Computed values

Na3VS4 [P-421c] / DFT (r2SCAN) / m$_e$*: 3.70 m0
GeSi [C2/m] / DFT (r2SCAN) / m$_e$*: 0.27 m0
Na$_5$GaGe$_2$ [P2$_1$/m, #11] / DFT (r2SCAN) / m$_e$*: 0.16 m0
Fr$_2$ZrS$_3$ [Cmcm, #63] / r²SCAN+rVV10 / m$_e$*: 0.92 m0
MgF$_2$ [Pa$\bar{3}$, #205] / DFT (r2SCAN) / m$_e$*: 0.52 m0
Cu$_3$O$_2$(PO$_4$) [Cmc2$_1$, #36] / DFT (r2SCAN) / m$_e$*: 3.40 m0
CsAgCo2Cl8 [P1] / r²SCAN+U+rVV10 / m$_e$*: 18.00 m0
C$_7$H$_{13}$CoN$_{12}$ [P$\bar{1}$, #2] / r²SCAN+rVV10 / m$_e$*: 27.00 m0
BaZn$_2$F$_6$ [P$\bar{3}$1m, #162] / DFT (r2SCAN) / m$_e$*: 0.54 m0
K$_2$LiCuCl$_6$ [P2$_1$/c, #14] / r²SCAN+rVV10 / m$_e$*: 8.20 m0
ordered Rb$_{0.5}$K$_{0.5}$BF$_4$ [R$\bar{3}$m, #166] / DFT (r2SCAN) / m$_e$*: 0.60 m0
Rb3K3SrI8 [R-3m] / r²SCAN+rVV10 / m$_e$*: 0.36 m0
Ce$_5$Ta$_2$O$_{12}$ [C2/m, #12] / r²SCAN+U / m$_e$*: 3.50 m0
K$_2$CeCdS$_4$ [P2/m, #10] / r²SCAN+rVV10 / m$_e$*: 37.00 m0
SrZnCoF$_6$ [P$\bar{3}$1c, #163] / r²SCAN+U / m$_e$*: 32.00 m0
ordered Hf$_{0.25}$Zr$_{0.75}$O$_2$ [P$\bar{1}$, #2] / DFT (r2SCAN) / m$_e$*: 1.80 m0
V3TeI4Br3 [P1] / r²SCAN+U+rVV10 / m$_e$*: 6.50 m0
NbS$_2$Br$_2$ [P$\bar{1}$, #2] / r²SCAN+rVV10 / m$_e$*: 1.50 m0
Tl2Cr2TiSe6 [C2/m] / r²SCAN+rVV10 / m$_e$*: 1.70 m0
BeCr2S4 [Fd-3m] / DFT (r2SCAN) / m$_e$*: 0.91 m0
ZnBeSe$_2$ [P3m1, #156] / DFT (r2SCAN) / m$_e$*: 0.20 m0
ordered Cs$_{0.5}$Na$_{0.5}$TlBr$_4$ [I$\bar{4}$, #82] / r²SCAN+rVV10 / m$_e$*: 0.53 m0
BaAg$_2$F$_6$ [C2/c, #15] / DFT (r2SCAN) / m$_e$*: 32.00 m0
CrNbO$_4$ [C2/m, #12] / r²SCAN+U / m$_e$*: 1.90 m0